DFT results

| Crystal | Space group | Theory | Remark | min. optical phonon freq. at Γ (imag. as negative) [cm⁻¹] |
|---|---|---|---|---|
| LiMnZrS4 | Imma | PET-OMat-S (machine-learned potential) | doubtful: it relaxed to a cell whose proportions differ from the given one's by over 8% | 51.87 |